Calculated properties

crystal	system	theory	remark	energy of the conduction valley at K relative to the valley between Γ and K (undoped host) [eV]	change on doping in the energy of the conduction valley at K relative to the valley between Γ and K [eV]
P-doped 2H-MoS2 (P63/mmc) with 1% of S sites substituted (3.7×10²⁰ cm⁻³)	bulk layered crystal, periodic array of neutral dopants, at the undoped r2SCAN+rVV10 lattice, no spin-orbit coupling	TASK on r²SCAN+rVV10 geometries	not checked against measurements	-0.072	0.001